Simulation summary

wurtzite ZnO, vacancy on the Zn sublattice (V_Zn), charge -1, spin 1/2, about Cs symmetry, nucleus: Zn with 4 O at 1.96 to 1.98 Å, 3.56 Å from the atom with the most spin
functional: r2SCAN on HSE06 geometries
quadrupole coupling eQVzz/h of ⁶⁷Zn: -1.44 MHz
net spin on the atom (in its Voronoi cell): 0.001 electrons